formula  space group  system  functional  electron effective mass [electron masses]
Mg3Cd3S5Se  P3m1  -  r2SCAN  0.24
Ga3Al3As5P  P3m1  -  PBE  0.09
GaAl7N8  P3m1  -2.25% (0001) biaxial strain, out-of-plane dimension fixed  PBE  0.34
Ba2SnTiO6  P4/mmm  -  PBE  0.29